| Compound | Symmetry | Case | Functional | Remark | Result |
|---|---|---|---|---|---|
| bixbyite In₂O₃ | Ia3̄ | cadmium incorporated on the indium sublattice, 1 × 10²⁰ cm⁻³ defects in the -1 charge state on C2 indium sites, excluding phonon scattering by free carriers | PBEsol (partly with r²SCAN force constants) + T-matrix and Boltzmann transport | the same calculation in r2SCAN missed its lab check on dopants that give free carriers; the defect's scattering is probably a little low | mean phonon-defect scattering rate from the force-constant change alone (0.5 THz) 0.0051 ns⁻¹; mean phonon-defect scattering rate from the force-constant change alone (1 THz) 0.086 ns⁻¹; mean phonon-defect scattering rate from the force-constant change alone (1.5 THz) 0.54 ns⁻¹; mean phonon-defect scattering rate from the force-constant change alone (2 THz) 3.0 ns⁻¹; mean phonon-defect scattering rate from the force-constant change alone (3 THz) 23 ns⁻¹; mean phonon-defect scattering rate from the force-constant change alone (4 THz) 24 ns⁻¹ |
| diffusion of the substitutional Ti–V_Rh complex along the [11̄0]-axis Σ3 (112) symmetric tilt grain boundary of RhAl (CsCl type) | - | - | r2SCAN meta-GGA | not checked against measurements; a path might leave an antisite behind; not relaxed in its magnetic state | migration barrier (along [11-1]) 3.78 eV; migration barrier in the easiest direction minus the bulk's -0.61 eV; migration barrier in the easiest direction minus the bulk's, plus the segregation energy -1.57 eV |
| ZnF₂(101) | - | reaction ZnCl* + F* → Zn vacancy + ZnFCl(g) at a top Zn atom (originally bonded to 5 F), surface area of 1.32 nm² per cell | rev-vdW-DF2//r²SCAN+rVV10 | not checked against measurements | desorption energy of the etch product 2.77 eV |
| amorphous In-Ga oxide (In:Ga = 3:1) | - | In atom (bonded to 5 O at 2.04 to 2.30 Å), defect-free, quenched sample 6 | LAK on r²SCAN geometries | such values missed their lab check, which had only other elements; a learned potential made the glass | quadrupole coupling C_Q of ¹¹⁵In -183 MHz |
| tetragonal Al₃Nb | I4/mmm | D0₂₂, uniaxial deformation normal to (100) with the transverse lattice clamped | RPBE | - | true tensile stress (at 1.2% tensile strain) 2.78 GPa; true tensile stress (at 3% tensile strain) 6.67 GPa; true tensile stress (at 6% tensile strain) 12.4 GPa; true tensile stress (at 9% tensile strain) 17.2 GPa; true tensile stress (at 12% tensile strain) 21.0 GPa; true tensile stress (at 15% tensile strain) 24.0 GPa |
| unsaturated bond on a Si atom bonded to three O atoms, close to the interface of SiO₂ on Si₀.₇₅Ge₀.₂₅(110) strained to match Si | - | 4.3 Å into the amorphous SiO2 from interface 2, total charge 0, reaction: Si-F + H2O → Si-OH + HF | r²SCAN + transition-state theory with a kT/h prefactor | one path at one site in one model; not checked against measurements | log10 of the zero-point-corrected forward rate per second (at 125 °C) -1.9; log10 of the zero-point-corrected forward rate per second (at 400 °C) 4.4; log10 of the zero-point-corrected reverse rate per second (at 125 °C) 4.7; log10 of the zero-point-corrected reverse rate per second (at 400 °C) 8.3 |
| 4H-CSi | - | nickel interstitial defect, 4H polytype, Q = +1 e, 1 unpaired electron(s), no phonon scattering by free carriers, 1×10²⁰ cm⁻³ of the defect | r²SCAN + T-matrix and Boltzmann transport | this method missed its lab check on dopants that give free carriers; the defect's scattering is probably a little low; leaves out scattering by the defect's spin or reorientation; rough, as its electronic state depends on the k-points | lattice thermal conductivity at 300 K (perpendicular to c) 165 W/(m K); lattice thermal conductivity at 300 K (along c) 146 W/(m K) |
| 6-cation-layer free-standing (101̄0) slab of hexagonal wurtzite GaN (P63mc) | - | p(2×1), clean surfaces, 1 Y on Ga sites per 33 Å², dopants one cation layer below the surface | LDA on r²SCAN+rVV10 geometries | the same calculation in r2SCAN+rVV10 missed its lab check | segregation energy from the film's middle (negative if favorable) -0.227 eV per Y |
| HN(CH3)2 adsorbed on Al/Cu-terminated θ-CuAl2(101) | - | - | detailed balance with unit sticking on rev-vdW-DF2 | this method missed its lab check on binding energies | log10 of the desorption rate constant in s⁻¹ (200 °C) 5.5; log10 of the desorption rate constant in s⁻¹ (300 °C) 7.3; log10 of the desorption rate constant in s⁻¹ (400 °C) 8.6 |
| GaN, layered hexagonal, buckling suppressed by constraint, cation-site dopants Ca (8.33%) and Sn (8.33%) | - | cell and ions relaxed to zero stress, single Ga₄₀Ca₄Sn₄N₄₈ SQS cell | HSE06 on r²SCAN+rVV10 geometries | not checked against measurements | energy relative to the wurtzite phase 396.5 meV per formula unit |
| perovskite BaTiO₃ supercell of 8 formula units with 1 Ti replaced by Zn and another 2 by Ta | - | minimum-energy configuration among those sampled, fully optimized, Cm symmetry, a ≤ b ≤ c in pseudocubic notation | PBEsol on r²SCAN+rVV10 geometries | not checked against measurements | mean Born effective charge of Ta along a 7.76 e; mean Born effective charge of Ta along b 6.99 e; mean Born effective charge of Ta along c 6.99 e; mean Born effective charge of Ti along a 5.98 e; mean Born effective charge of Ti along b 6.04 e; mean Born effective charge of Ti along c 6.04 e |
| amorphous V3Si | - | melt-quenched, begun with parallel moments, atoms at rest | LDA + Kubo-Greenwood on PBEsol geometries | the same calculation in PBEsol missed its lab check on glasses; a learned potential made the glass | residual resistivity of one spin channel alone (spin parallel to the starting moments) 300 μΩ cm; residual resistivity of one spin channel alone (spin antiparallel to the starting moments) 300 μΩ cm |
| the gas-phase dissociation V(tBu)Cl3 → V(tBu)Cl2 + Cl | - | - | PBE0-D3(BJ)//ωB97X-D3(BJ) | not checked against measurements | bond dissociation energy at 0 K 3.43 eV |
| H-passivated Ge(100)-2×1 surface made up of H–Ge–Ge–H dimers | - | band of the N-C stretch of CH3 bonded to N (mixed with the N-C stretch of CH2 bonded to C and N; C-C stretch of CH3 bonded to C; the higher in wavenumber of 2 such; 2 modes per cell) at the reacting site after the step Ge-H* + Hf(NEtMe)4 → Ge-Hf(NEtMe)3* + HNEtMe, in-plane cell area of 1.3 nm² | r²SCAN+rVV10 | the product may have lower forms | harmonic wavenumber (intensity-weighted mean) 1147 cm-1 |
| hydroxylated bixbyite Y₂O₃(111) surface with 3.1 bridging OH groups per nm² | - | surface Y atom (bonded to 5 O, and to O of the adsorbate; 1.5 Å below the adsorbate-free surface's top heavy atom) beside reacted HCOOH (split into CHO2 (on Y) and H (on O)), adsorption density 0.52 nm⁻² | HSE06 ΔSCF on r²SCAN+rVV10 geometries | its lab check passed, but had no case like this; other products may be lower; less sure for a transition metal in a compound | core-level Y 3d5/2 binding-energy shift (relative to the substrate's own line) 0.54 eV |
| rutile GeO₂ | P4₂/mnm | yttrium incorporated on the germanium sublattice, charge +1, S = 1, approximately C2v symmetry | HSE06 hybrid DFT | - | net spin on all the Ge atoms -0.04 electrons; net spin on all the O atoms 2.05 electrons; net spin on all the Y atoms -0.01 electrons |
| amorphous oxide with a metal composition of In:Ga:Zn = 1:3:6 | - | O atom (bonded to 1 In, 1 Ga and 1 Zn; 3.67 Å from the defect) at an O vacancy (charge +2; the missing O was bonded to 3 In and 1 Zn; nearest metals Zn at 2.4 Å, In at 2.4 Å, In at 2.5 Å, In at 2.7 Å and In at 2.9 Å) | r2SCAN meta-GGA | such values missed their lab check; a learned potential made the glass; includes a lasting rearrangement of the glass | quadrupole coupling C_Q of ¹⁷O 4.95 MHz; field-gradient asymmetry η 0.64 |
| vapor-phase addition of BCl₃ to the niobium complex Nb((CH₃)₃CN)(N(CH₃)₂)3 to form Nb(BCl₂NC(CH₃)₃)(N(CH₃)₂)3Cl | - | - | ωB97X-D3(BJ) | a species has a lower, rearranged form | Hirshfeld charge on the Nb in the product 0.81 e; Hirshfeld charge on the B in the product 0.14 e |
| cation-deficient wurtzite Zn₀.₆₇Mg₀.₃₃O with 2.08% of cation sites vacant to compensate Al on 4.17% of cation sites | - | cell relaxed to zero stress, single Zn₂₉Mg₁₆Al₂O₄₈ SQS, all units switched together via the layered hexagonal phase | HSE06 on r²SCAN+rVV10 geometries | - | calculated band gap (at the transition state) 3.33 eV |
| hydroxylated monoclinic HfO2(-111), with 2.3 terminal OH and 2.3 bridging OH per nm² | - | band of the symmetric Mo-F stretch of F bonded to Mo (one mode per cell) at the reacting site after the step O-MoF5* + H2O → O-MoF4(OH)* + HF (earlier: MoF6 binds at O-H and loses F as HF), 1.3 nm² cell | DFT (PBEsol) | other bonds also changed, which the equation doesn't show; the product may have lower forms | mean length of the stretching bonds 1.859 Å |
| TiI₄ on Si(111) whose top Si atoms each carry one H | - | undissociated, 0.87 molecules/nm² | r²SCAN+rVV10 | - | shortest nonbonded distance from adsorbate I to surface H 3.26 Å; largest change in I-Ti bond length on adsorption 0.001 Å |
| clean (110) surface of molybdenum | - | surface Mo atom (bonded to 10 Mo, and to N of the adsorbate; 0.4 Å above the adsorbate-free surface's top heavy atom; one of 2 alike) beside intact adsorbed Mo(NtBu)2(NMe2)2, adsorption density 0.65 nm⁻² | PBEsol ΔSCF on r²SCAN+rVV10 geometries | its lab check passed, but had no case like this; at best metastable, as a reacted form is lower | core-level Mo 3d5/2 binding energy (from the Fermi level, calibrated to one measured line) 228.09 eV; core-level Mo 3d5/2 binding-energy shift (relative to the substrate's own line) 0.20 eV |
| (2×1)-reconstructed Si₀.₅Ge₀.₅(100) surface with each dimer atom terminated by one hydrogen atom | - | etch step (*Si)Si(OH)3 + H2O(g) → *SiH + Si(OH)4(g) (H2O breaking the last Si-Si back bond; once the site has reacted with 2 H2O), initial-state bond distances at the Si site: 1.63, 1.64 and 1.64 Å to O, 2.35 Å to another Si, with the 2.35 Å bond breaking, surface cell of 1.22 nm² | r²SCAN+rVV10 | its k-points omit Γ, so the gap may be too wide; may include the relief of strain in an etched pit; one random arrangement of the alloy | highest occupied level of the slab (after the step, with any gaseous product gone, relative to vacuum) -5.07 eV; lowest unoccupied level of the slab (after the step, with any gaseous product gone, relative to vacuum) -3.25 eV |
| aluminum (100) (clean starting surface, added fluorine coverage 3.1 nm⁻²) | - | recoil ejection of F from the surface, outermost F coordinated to 1 Al of the surface, one run after a 8.192 eV kick straight out along the normal, lateral cell area 1.27 nm², 0 K | r²SCAN molecular dynamics | - | force pulling the F back (at 6.17 fs) 4.66 eV/Å; force pulling the F back (at 13.57 fs) 3.80 eV/Å; force pulling the F back (at 21.19 fs) 2.53 eV/Å; force pulling the F back (at 32.42 fs) 1.11 eV/Å; force pulling the F back (at 45.57 fs) 0.50 eV/Å; force pulling the F back (at 57.59 fs) 0.39 eV/Å |
| cubic Ni | Fm3̄m | B–vacancy complex, ferromagnetic state | RPBE | not checked against measurements | log10 of the vacancies per host atom needed to trap half of the B (100 °C) -11.9; log10 of the vacancies per host atom needed to trap half of the B (400 °C) -7.4; log10 of the vacancies per host atom needed to trap half of the B (800 °C) -5.4 |
| α-cristobalite SiO₂(101) surface with 4.9 single silanol groups/nm² | - | reaction O-H* + SnEt4 → O-SnEt3* + C2H6 (first ligand exchange), in-plane supercell area of 1.63 nm² | rev-vdW-DF2//r²SCAN+rVV10 | not checked against measurements | adsorption energy before reaction (negative if bound) -0.60 eV; reaction energy (from the separated reactants to the separated products) -1.34 eV; reaction energy (from the separated reactants to the separated products, at the best site found) -1.42 eV; reaction energy (from the separated reactants to the adsorbed products, before desorption) -1.64 eV; desorption energy of the gaseous product 0.30 eV |
| O-modified TiN(100) (11.2 O nm⁻² added to the bare surface) | - | recoil ejection of O from the surface, 10.04 eV O recoil perpendicular to and away from the surface, outermost site, 2 O–Ti surface bonds, cell area 0.71 nm², 0 K, one run | r²SCAN molecular dynamics | - | greatest force pulling the O back 5.74 eV/Å; rise of the O at the greatest force 0.89 Å; angle of its flight from the normal (as the O comes clear) 34 degrees; kinetic energy of its lateral motion (as the O comes clear) 0.28 eV; kinetic energy of the slab (as the O comes clear) 0.68 eV; largest displacement in the slab (as the O comes clear) 0.32 Å |
| am-Ga₂O₃ | - | Ga atom (bonded to 4 O at 1.86 to 1.92 Å), defect-free, melt-quenched sample 7 | r²SCAN with semicore states | such values missed their lab check; a learned potential made the glass | quadrupole coupling C_Q of ⁷¹Ga 15.7 MHz |
| TeZn | - | lithium interstitial defect | HSE06 hybrid DFT | the carriers may be the host's own; a lower state may be missing; a further charge may be stable; this method missed its lab check | only stable charge 1 e |
| VN | Fm-3m | in shear on (110) along [1-10], other stresses relaxed | r2SCAN meta-GGA | in r2SCAN the structure is unstable, or nearly so, even before it's strained; run without spin, though a magnetic state lies lower at the highest stress | distance between the V-N neighbours that the load stretches most (at 0% shear strain) 2.050 Å; distance between the V-N neighbours that the load stretches most (at 1.4% shear strain) 2.064 Å; distance between the V-N neighbours that the load stretches most (at 3.5% shear strain) 2.088 Å; distance between the V-N neighbours that the load stretches most (at 7% shear strain) 2.132 Å; distance between the V-N neighbours that the load stretches most (at 10.5% shear strain) 2.181 Å; distance between the V-N neighbours that the load stretches most (at 14% shear strain) 2.235 Å |
| NH₂ adlayer on Al-terminated D0₂₃ ZrAl₃(110) | - | in-plane cell area 1.47 nm² | rev-vdW-DF2 | not checked against measurements | mean formation energy per adsorbate (0.7 per nm², against NH3(g) and H2(g)) -1.52 eV; mean formation energy per adsorbate (2.0 per nm², against NH3(g) and H2(g)) -1.49 eV; mean formation energy per adsorbate (4.1 per nm², against NH3(g) and H2(g)) -1.18 eV; mean formation energy per adsorbate (6.1 per nm², against NH3(g) and H2(g)) -1.00 eV |
| amorphous In-Ga oxide (In:Ga = 2:1) | - | O atom (bonded to 3 In and 1 Ga; 2.35 Å from the defect) at an O vacancy (charge +2; the missing O was bonded to 2 In and 2 Ga; nearest metals In at 2.1 Å, Ga at 2.2 Å, In at 2.2 Å, Ga at 2.5 Å and Ga at 3.7 Å) | r2SCAN meta-GGA | such values missed their lab check; a learned potential made the glass | quadrupole coupling C_Q of ¹⁷O 3.88 MHz; field-gradient asymmetry η 0.54 |